Task: estimate the rev-vdW-DF2 result for BCl3 on clean Co(0001) (1.19 intact molecules per nm²) (remark: at best metastable, as a reacted form is lower in r2SCAN+rVV10).
Answer: shortest bond from adsorbate Cl to surface Co 2.38 Å